DFT results

According to r2SCAN+D4, LiCl·H<sub>2</sub>O (Pmma) has a mass density of 1.82 g cm⁻³ and an energy above the convex hull of competing phases of 7 meV atom⁻¹. When LiCl(H2O) (tetragonal, P42/nmc) is measured, the density is 1.78 g/cm³. At the r2SCAN meta-GGA level, Cs<sub>2</sub>V<sub>2</sub>O<sub>5</sub> (C2/m) shows a mass density of 4.74 g cm⁻³, an energy above the convex hull of competing phases of 43 meV atom⁻¹ and an E<sub>coh</sub> of 5.25 eV/atom. According to DFT (PBE), Zr<sub>2</sub>Ir<sub>7</sub>Te (I4/mmm) has a mass density of 15.33 g cm⁻³, an energy above the convex hull of competing phases of 16 meV atom⁻¹, an E<sub>coh</sub> of 7.23 eV/atom and a density of states at the Fermi level of 0.71 per eV per atom. At the r2SCAN meta-GGA level, KSi<sub>3</sub>AsSe<sub>5</sub> (Cm) shows a mass density of 3.23 g cm⁻³, an energy above the convex hull of competing phases of 118 meV atom⁻¹ and an E<sub>coh</sub> of 3.57 eV/atom. According to r2SCAN meta-GGA, LiWS<sub>2</sub> (P-1) (spin-restricted) has a mass density of 6.77 g cm⁻³ and an E<sub>coh</sub> of 4.83 eV/atom. According to r2SCAN+U, Cs2CrCl6 (I4/mmm) has a mass density of 3.24 g cm⁻³ and an energy above the convex hull of competing phases of 59 meV atom⁻¹. According to r2SCAN meta-GGA, Mn<sub>2</sub>Ir (I4<sub>1</sub>/amd) has a mass density of 12.14 g cm⁻³, an energy above the convex hull of competing phases of 7 meV atom⁻¹, an E<sub>coh</sub> of 4.94 eV/atom and a density of states at the Fermi level of 0.57 per eV per atom. At the r2SCAN meta-GGA level, Pd<sub>6</sub>Bi<sub>3</sub>Sb (Pmm2) shows a mass density of 11.59 g cm⁻³, an energy above the convex hull of competing phases of 62 meV atom⁻¹, an E<sub>coh</sub> of 3.69 eV/atom and a density of states at the Fermi level of 0.41 per eV per atom. According to DFT (PBE), CuFeCl<sub>4</sub> (P-42c) has a mass density of 2.65 g cm⁻³, an energy above the convex hull of competing phases of -94 meV atom⁻¹ and an E<sub>coh</sub> of 3.12 eV/atom. At the vdW-DF3-opt2 level, PdSeS (P2<sub>1</sub>/c) shows a mass density of 5.93 g cm⁻³ and an energy above the convex hull of competing phases of 39 meV atom⁻¹. According to r2SCAN meta-GGA, calcium tellurite (P4<sub>1</sub>) has a mass density of 4.54 g cm⁻³ and an E<sub>coh</sub> of 4.62 eV/atom. At the r2SCAN meta-GGA level, β-cristobalite AlPO4 (F-43m) shows a mass density of 1.93 g cm⁻³, an energy above the convex hull of competing phases of 25 meV atom⁻¹ and an E<sub>coh</sub> of 5.89 eV/atom. In the lab, AlPO4 (phase not stated) shows a density of 2.56 g/cm³ (specific gravity). According to r2SCAN+U, FeSbOF6 (Cc) has a mass density of 3.78 g cm⁻³ and an energy above the convex hull of competing phases of 23 meV atom⁻¹. At the r2SCAN+rVV10 level, Ba<sub>2</sub>PdZn<sub>3</sub>As<sub>4</sub> (P-4m2) (spin-restricted) shows a mass density of 6.51 g cm⁻³, an E<sub>coh</sub> of 3.40 eV/atom and a density of states at the Fermi level of 0.365 per eV per atom. According to DFT (PBE), Li<sub>2</sub>PdO<sub>2</sub> (Immm) has a mass density of 4.76 g cm⁻³, an energy above the convex hull of competing phases of -35 meV atom⁻¹ and an E<sub>coh</sub> of 4.00 eV/atom. Experiment gives it a density of 4.85 g/cm³ (Li2CuO2 type, single crystal, X-ray density, single-crystal X-ray diffraction). According to DFT (PBE), La<sub>2</sub>MgPd<sub>2</sub> (P4/mbm) has a mass density of 6.76 g cm⁻³, an energy above the convex hull of competing phases of -3 meV atom⁻¹, an E<sub>coh</sub> of 4.20 eV/atom and a density of states at the Fermi level of 0.71 per eV per atom. According to r2SCAN meta-GGA, Na<sub>8</sub>Fe<sub>3</sub>S<sub>8</sub> (C2) has a mass density of 2.49 g cm⁻³ and an E<sub>coh</sub> of 3.52 eV/atom. At the r2SCAN meta-GGA level, Tl<sub>2</sub>CrCl<sub>4</sub> (I4/mmm) shows a mass density of 5.14 g cm⁻³ and an E<sub>coh</sub> of 3.13 eV/atom. According to r2SCAN meta-GGA, Ba<sub>2</sub>ScUO<sub>6</sub> (Fm-3m) has a mass density of 7.05 g cm⁻³, an energy above the convex hull of competing phases of -85 meV atom⁻¹ and an E<sub>coh</sub> of 6.64 eV/atom. At the r2SCAN+rVV10 level, Ti(PO<sub>4</sub>)F (C2/c) shows a mass density of 3.28 g cm⁻³, an energy above the convex hull of competing phases of -19 meV atom⁻¹ and an E<sub>coh</sub> of 5.95 eV/atom. At the r2SCAN meta-GGA level, MnB2O4 (I-4) shows a mass density of 3.83 g cm⁻³ and an E<sub>coh</sub> of 6.24 eV/atom. At the DFT (PBE) level, shandite-type Co<sub>3</sub>Sn<sub>2</sub>S<sub>2</sub> shows a mass density of 7.19 g cm⁻³, an energy above the convex hull of competing phases of -25 meV atom⁻¹, an E<sub>coh</sub> of 4.27 eV/atom and a density of states at the Fermi level of 0.32 per eV per atom. Measurements on it find a density of 7.23 g/cm³ (rhombohedral, calculated from lattice parameters). According to r2SCAN+rVV10, manganese selenide (P-43m) has a mass density of 4.40 g cm⁻³, an energy above the convex hull of competing phases of 65 meV atom⁻¹ and an E<sub>coh</sub> of 3.95 eV/atom. Measurements on MnSe (cubic, Fm-3m) find a density of 5.45 g/cm³ (298 K). Measurements on MnSe (α, Fm-3m) find a cohesive energy of 697.9 kJ/mol (0 K, mass spectrometry). According to r2SCAN meta-GGA, CoGa<sub>2</sub>Se<sub>4</sub> (I-4) has a mass density of 5.10 g cm⁻³, an energy above the convex hull of competing phases of -21 meV atom⁻¹ and an E<sub>coh</sub> of 3.54 eV/atom.